Calculated properties

Stillinger-Weber (force field) predicts that ordered Hg0.4Zn0.6S0.8Se0.2 [I-4m2] has an elastic constant C44 of 28.07 GPa, a Poisson's ratio (Hill average) of 0.347, a longitudinal speed of sound in a polycrystal of 4.369 km/s, a transverse speed of sound in a polycrystal of 2.115 km/s and an elastic Debye temperature of 250.5 K.
MACE-MPA-0 (machine-learned potential) gives Rh2NiZn3 [P-3m1] an elastic constant C44 of 46.81 GPa, a Poisson's ratio (Hill average) of 0.339, a longitudinal speed of sound in a polycrystal of 4.943 km/s, a transverse speed of sound in a polycrystal of 2.440 km/s and an elastic Debye temperature of 343.9 K.
r2SCAN meta-GGA gives Zn2GeSiAs4 [I-4] an elastic constant C44 of 60.65 GPa, a Poisson's ratio (Hill average) of 0.240, a longitudinal speed of sound in a polycrystal of 5.213 km/s, a transverse speed of sound in a polycrystal of 3.050 km/s and an elastic Debye temperature of 359.6 K.
PET-OMat-S (machine-learned potential) gives La2Ni3Ge [P-6m2] an elastic constant C44 of 27.76 GPa, a Poisson's ratio (Hill average) of 0.354, a longitudinal speed of sound in a polycrystal of 4.171 km/s, a transverse speed of sound in a polycrystal of 1.980 km/s and an elastic Debye temperature of 243.6 K.
PET-OMat-S (machine-learned potential) gives Ti2Mo5CrN8 [P3m1] an elastic constant C44 of 184.8 GPa and a Poisson's ratio (Hill average) of 0.251.
PET-OMat-S (machine-learned potential) predicts that Cu8In [I4/mmm] has an elastic constant C44 of 61.08 GPa, a Poisson's ratio (Hill average) of 0.358, a longitudinal speed of sound in a polycrystal of 4.482 km/s, a transverse speed of sound in a polycrystal of 2.108 km/s and an elastic Debye temperature of 301.2 K.
SevenNet-l3i5 (machine-learned potential) predicts that BaSrTl2I6 [R3] has an elastic constant C44 of 3.51 GPa, a Poisson's ratio (Hill average) of 0.416, a longitudinal speed of sound in a polycrystal of 1.879 km/s, a transverse speed of sound in a polycrystal of 0.712 km/s and an elastic Debye temperature of 64.74 K.
MACE-MPA-0 (machine-learned potential) predicts that HfPdCu [P4/mmm] has an elastic constant C44 of 65.22 GPa and a Poisson's ratio (Hill average) of 0.315.